DFT results

Task: estimate the HSE06 result for TiNiCuAl (P-6m2) (on the lattice of ZrNiCuAl).
Answer: electronic density of states near the Fermi level (within about 0.2 eV) 0.565 states/eV per atom

Q: What does r²SCAN give for ScHf3N4 (Pm-3m)?
A: The electronic density of states near the Fermi level (within about 0.2 eV) is 0.262 states/eV per atom.

Task: estimate the TM result for Bi2ScTi2Zr (I4mm, #107).
Answer: electronic density of states near the Fermi level (within about 0.2 eV) 0.814 states/eV per atom

Q: What does HSEsol give for BiDyPd (F-43m, #216) (remark: not the ground state)?
A: The electronic density of states near the Fermi level (within about 0.2 eV) is 2.285 states/eV per atom, the spin polarisation in the vicinity of the Fermi level is -98.79 % and the largest on-site spin moment is 4.970 μB.

Q: What does r²SCAN+SOC give for Ga2Ru3Ta (P4/mmm, #123) (remark: doubtful)?
A: The electronic density of states near the Fermi level (within about 0.2 eV) is 0.317 states/eV per atom.

Task: estimate the sX-LDA result for NbZr3 (Pmm2, #25).
Answer: electronic density of states near the Fermi level (within about 0.2 eV) 0.972 states/eV per atom and mean Fermi speed 4.117 10⁵ m/s

Q: What does PBEsol give for MgSn2Y (P4/mmm, #123) (+0.75% shear deformation between [001] and [110])?
A: The electronic density of states near the Fermi level (within about 0.2 eV) is 0.467 states/eV per atom, the mean Fermi speed is 6.900 10⁵ m/s, the energy difference ΔE with respect to the unstrained lattice is 0.130 meV atom⁻¹ and the shear stress component is 0.232 GPa.

Q: What does PBEsol+SOC give for hcp Co (P63/mmc) (-1% uniaxial strain along [1-100])?
A: The electronic density of states near the Fermi level (within about 0.2 eV) is 0.867 states/eV per atom, the largest on-site spin moment is 1.577 μB and the maximum absolute site-resolved orbital moment m_orb is 0.070 μB.
Experimentally, unstrained Co (P63/mmc) has an ordered moment of 1.72 μB (for Co, 0 K, neutron diffraction).

Task: estimate the r²SCAN result for D022 TaNi3 (I4/mmm) (+2.4% biaxial strain in the (100) plane, other dimensions held).
Answer: electronic density of states near the Fermi level (within about 0.2 eV) 0.385 states/eV per atom, mean Fermi speed 4.343 10⁵ m/s, energy difference ΔE with respect to the unstrained lattice 21.32 meV atom⁻¹ and average of the two in-plane principal stresses (tension taken as positive) 11.15 GPa

Q: What does r²SCAN+SOC give for TiAl3-type Pt3V (+1.5% uniaxial strain parallel to [110])?
A: The electronic density of states near the Fermi level (within about 0.2 eV) is 0.801 states/eV per atom, the largest on-site spin moment is 1.315 μB and the maximum absolute site-resolved orbital moment m_orb is 0.060 μB.
When unstrained Pt3V (phase not stated) is measured, the ordered moment is 1 μB (for V, 1.7 K, atomically ordered).

Q: What does HSE06 give for C4Nb2TaW (Pmm2, #25) (constrained to the TaWMo2C4 lattice)?
A: The electronic density of states near the Fermi level (within about 0.2 eV) is 0.450 states/eV per atom.

Task: estimate the rVV10 result for S2Te2TiV (P-6m2, #187) (constrained to the TiMoS2Te2 lattice).
Answer: electronic density of states near the Fermi level (within about 0.2 eV) 0.781 states/eV per atom, spin polarisation in the vicinity of the Fermi level 30.65 % and largest on-site spin moment 0.913 μB

Q: What does PBEsol give for Lu3AlC (Pm-3m) (on the lattice of Y3AlC)?
A: The electronic density of states near the Fermi level (within about 0.2 eV) is 0.194 states/eV per atom.

Task: estimate the MS-PBEl result for Ir3LaPt2 (P6/mmm, #191) (constrained to the LaIr3Ni2 lattice).
Answer: electronic density of states near the Fermi level (within about 0.2 eV) 0.680 states/eV per atom

Task: estimate the HISS result for Ta3VW2C3 (P3m1).
Answer: electronic density of states near the Fermi level (within about 0.2 eV) 0.278 states/eV per atom

Task: estimate the optB86b-vdW result for AsCuS (P-3m1, #164) (constrained to the CuAsSe lattice).
Answer: electronic density of states near the Fermi level (within about 0.2 eV) 0.312 states/eV per atom

Task: estimate the SCAN result for Al3CuNiRu (P3m1, #156).
Answer: electronic density of states near the Fermi level (within about 0.2 eV) 0.486 states/eV per atom

Task: estimate the LDA result for silver orthovanadate (Ag3VO4) (Imm2, #44).
Answer: electronic density of states near the Fermi level (within about 0.2 eV) 0.353 states/eV per atom

Q: What does r²SCAN give for Ge3Y (Cmcm, #63) (-2% uniaxial strain parallel to [010])?
A: The electronic density of states near the Fermi level (within about 0.2 eV) is 0.307 states/eV per atom, the energy difference ΔE with respect to the unstrained lattice is 3.484 meV atom⁻¹ and the tension-positive uniaxial stress is -2.707 GPa.

Task: estimate the LDA result for BiO6PbPt (P312, #149) (under biaxial strain of +2.4% in the (0001) plane, other dimensions fixed).
Answer: electronic density of states near the Fermi level (within about 0.2 eV) 0.464 states/eV per atom

Task: estimate the PBEsol result for CVZr2 (P-6m2, #187) (constrained to the Zr2TiC lattice).
Answer: electronic density of states near the Fermi level (within about 0.2 eV) 1.216 states/eV per atom

Q: What does LDA (VWN) give for CN2Ta3Zr3 (P3m1, #156)?
A: The electronic density of states near the Fermi level (within about 0.2 eV) is 0.617 states/eV per atom.

Q: What does r²SCAN+SOC give for Ti3Co2Ir3 (P-62m) (-3.6% uniaxial strain along [0001])?
A: The electronic density of states near the Fermi level (within about 0.2 eV) is 0.961 states/eV per atom, the energy difference ΔE with respect to the unstrained lattice is 14.80 meV atom⁻¹ and the tension-positive uniaxial stress is -9.690 GPa.

Q: What does HSE06 give for ordered LaP0.5Sb0.5 (P4/mmm, #123) (constrained to the La2AsSb lattice)?
A: The electronic density of states near the Fermi level (within about 0.2 eV) is 0.044 states/eV per atom.